Na2Ga2SeTe3 in Fmm2, +2.4% biaxial strain parallel to (010) / PBEsol / longest Ga–neighbour distance in the first coordination sphere: 2.658 Å / strain perpendicular to the (010) plane: -1.241 %
Ca3Ga4Si2 in C2/m, under uniaxial strain of +1% in the [100] direction / r2SCAN / longest Ga–neighbour distance in the first coordination sphere: 2.415 Å / mean lateral strain ε_lat: -0.174 %